Calculated properties

According to HSE06@PBE, GaAlN$_2$ (space group Pmn2$_1$) has a computed band gap of 4.28 eV.
At the HSE level, SnGeSb2Te5 (space group Cm) shows a computed band gap of 0.00 eV.
According to SevenNet-l3i5 (machine-learned potential), a neutral O vacancy (next to 1 Mg and 2 Si) in MgZnSi2O6 (space group R3) (40-atom cell, from the pure elements) has a formation energy of 6.85 eV.
At the r²SCAN level, the (100) facet of beta-Bi$_2$Pd (t$_{film}$ = 6.7 Å) shows a density of states within about 0.2 eV of the Fermi level of 0.520 states/eV per atom.
At the GGA-PBEsol level, the (101) facet of SrBaH$_4$ (space group P4/mmm) (t$_{film}$ = 14.1 Å) shows a computed smallest direct gap of 1.301 eV.
According to HSE, the (11-20) facet of Hf$_2$CoCuGe$_2$ (space group R3m) (t$_{film}$ = 8.2 Å) (remark: doubtful: the step to a band edge, which was taken from another method's bands, may not hold here) has a computed band gap of 0.31 eV.
At the LDA level, Ta$_3$MoSe$_8$ (space group P1) (remark: doubtful) shows a density of states within about 0.4 eV of the Fermi level of 0.574 states/eV per atom.
According to PET-OMat-S+D3(BJ) (machine-learned potential), neutral Ga on the Sb site ($\mathrm{Ga_{Sb}}$) (site 6 of 6) in GaAlSb$_2$ (space group P3m1) (36-atom supercell, referenced to the pure elements) has a formation energy of 1.08 eV.
According to rev-vdW-DF2, a freestanding sheet of CrSbS$_3$ (space group P3m1) (3L) has a density of states within about 0.2 eV of the Fermi level of 0.445 states/eV per atom, a spin polarisation near the Fermi level of 92.53 % and a largest spin moment on one atom of 2.892 μB.
According to r²SCAN, Ga substituting for Co in PtCoO2 (space group R-3m) (1 in 7) has a density of states within about 0.4 eV of the Fermi level of 0.183 states/eV per atom.
At the HSE06@PBE level, a freestanding sheet of Hf$_2$ZrSe$_6$ (space group C2/m) (2L) shows an electron affinity of 4.74 eV.
According to GGA-PBE, the (11-20) surface of wurtzite InP (space group P63mc) (8.4 Å film) has an ionization energy of 5.39 eV. In experiments on InP (F-43m), the ionisation energy is 5.7 eV (sum of gap and electron affinity).